{"compound": "Si: silicon with 3 Ag and 1 H added, structure beca3f", "method": "PBEsol", "energy relative to the starting structure [eV]": -1.81}